DFT results

When CrCsSb2S7 (space group C2, no. 5) (spins parallel) is calculated with HSE06 hybrid DFT, the net spin moment is 0.3 Bohr magnetons per atom.